{"compound": "cyclo[CH(SiI2)CHCHCHCH] adsorbed on Si/Ti-terminated C54-TiSi2(131) (axes a < b < c)", "method": "rev-vdW-DF2", "remark": "some starts fell apart, so it may be short-lived", "Si-C bond length within the adsorbate [Å]": 1.95, "longest C-C bond length within the adsorbate [Å]": 1.56}